CoRh (Pm); r2SCAN; density of states within about 0.2 eV of the Fermi level 1.073 states/eV per atom; spin polarisation near the Fermi level -39.49 %; largest spin moment on one atom 2.073 μB
Co2Zn9Ca (P6/mmm); PBE; volume 14.6 Å³/atom
CsLiCdF4 (P4/mmm), on the lattice of CsLiCoF4; r2SCAN+rVV10; hole mass (harmonic mean over directions) 1.168 m_e
trigonal Te (P3121); PBE+D3(BJ); lowest optical phonon at the zone centre (negative if imaginary) 82.94 cm⁻¹
tungsten diselenide, isolated sheet, at the lattice parameters of WS2; HSE03; electron affinity 3.44 eV
diamond-cubic silicon (Fd-3m), at 8 gigapascals; GFN1-xTB (tight binding); shear modulus (Hill average) 47.20 GPa; Young's modulus (Hill average) 126.2 GPa; elastic constant C11 172.9 GPa; elastic constant C12 106.5 GPa; elastic constant C44 59.72 GPa [observed: Si (Fd-3m) at ambient pressure: shear modulus 64 GPa (300 K), Young's modulus 163 GPa (single crystal, listed for {111} crack plane), C11 167 GPa, C12 64 GPa (single crystal, 300 K); Si (cubic, Fd-3m) at ambient pressure: C44 79.5 GPa (single crystal, 298 K, picosecond acoustics)]
Ca3SSe2 (P3m1); PBE; electron effective mass 0.59 m_e
ordered AlP0.2As0.8 (R3m); HSE06; calculated smallest direct gap 2.902 eV